Simulation summary

Task: estimate the TASK on r²SCAN geometries result for ZnSe (F-43m) at 6.25% N occupancy of the Se site (1.4×10²¹ N atoms per cm³) (periodically repeated neutral dopants, lattice constants fixed at the undoped r2SCAN values, no SOC) (remark: not checked against measurements).
Answer: EV − EF 0.208 eV and E_CBM − EF 2.705 eV

Task: estimate the r²SCAN on r²SCAN+rVV10 geometries result for the adsorbed product of the step H2 → H* + H* (H2 dissociates at a bond to H) on W(110), with half a layer of O in threefold hollows (2×1) (coverage 0.88 per nm²) (remark: the product may have lower forms).
Answer: work function Φ of the adsorbate/substrate system 5.23 eV

Q: What does hybrid DFT (HSE06) give for the (Zr_Hf + N_O) complex in monoclinic hafnia (charge +2, spin 1/2, on the O site with 3 Hf at a mean 2.08 Å, about C1 symmetry, nucleus: N with 1 O at 1.38 Å, 1 Zr at 2.15 Å and 1 Hf at 2.24 Å, part of the defect and with the most spin)?
A: The PAW-sphere p spin population of the atom is 0.522 electrons.

Q: What does r²SCAN molecular dynamics give for one impact of a neutral 25 eV Cl atom on Si(100)-(2×1):Br with one Br per dimer Si atom (impinging along the normal, aimed 0.1 Å from the highest Si, with the line 0.77 Å from an Br atom 2.1 Å over the top and 0.10 Å from an Si atom in the top level, surface at 0 K, depths below the host's highest atom (above it negative)) (remark: one trajectory, not a mean)?
A: The lattice kinetic energy of the slab at time 180 fs is 5.87 eV and the lattice kinetic energy of the slab at time 600 fs is 4.98 eV.

Q: What does PBEsol on rescaled RPBE geometries give for the F–vacancy complex in cobalt (Co) (space group P6_3/mmc, no. 194) (ferromagnetic, equilibrium vacancy concentration, HF and H2 at 1 bar each, assuming no compound formation) (remark: not checked against measurements)?
A: The log10 of the fluorine solubility (atoms per host atom) at 100 °C is -53.0, the log10 of the fluorine solubility (atoms per host atom) at 400 °C is -30.9 and the log10 of the fluorine solubility (atoms per host atom) at 800 °C is -20.6.

Q: What does DFT-PBEsol give for (Mg, Zr)-codoped wurtzite AlN (12.5% and 12.5% of cation sites, respectively) with the dopants ordered into continuous columns parallel to c (unstressed, Al36Mg6Zr6N48 simulation cell, collective (uniform) polarization switching through a layered hexagonal intermediate structure) (remark: not checked against measurements)?
A: The ΔEsw (switching barrier) is 120.0 meV per formula unit, the reaction energy of polarization switching, E_final − E_initial, without dopant rearrangement is 4.1 meV per formula unit and the c-axis spontaneous polarization, half the polarization change on switching is 113.7 μC/cm².

Task: estimate the r²SCAN on r²SCAN+rVV10 geometries result for an O atom (in C5H7O2, which has no bond to the surface; bonded to C; accepting 3 H bonds from N; one of 2 alike) of reacted acetylacetone (enol) (split into C5H7O2 (with no bond to the surface) and H (on N)) on NH2/H-terminated AlN(10-10) (one NH2 on each top-layer Al, one H on each top-layer N) (areal coverage of 1.08 per square nanometer) (remark: other products may be lower).
Answer: initial-state Bader charge of O (no core hole) -1.24 e, final-state partial charge on O from Bader analysis, including the charge of the core hole -0.74 e, Bader electron gain ΔN of the adsorbate in response to core ionization (overestimates the transferred charge) 0.11 and full span of initial-state O 1s XPS shifts within the set of like atoms (highest − lowest) 0.06 eV

Q: What does r²SCAN+rVV10 give for the band of the Mo-B stretch of B bonded to two Cl and three Mo (mixed with the B-Cl stretch of Cl bonded to B and two Mo; one mode per cell) at the reacting site after the step BCl3 → BCl2* + Cl* on clean Mo(110) (cell area 1.1 nm²) (remark: the product may have lower forms)?
A: The d_avg of the bonds involved in the stretching mode is 2.414 Å, the k∥ (Cartesian, interatomic, along the bond) is 2.7 eV/Å² and the share of the assigned vibration in the band is 47 %.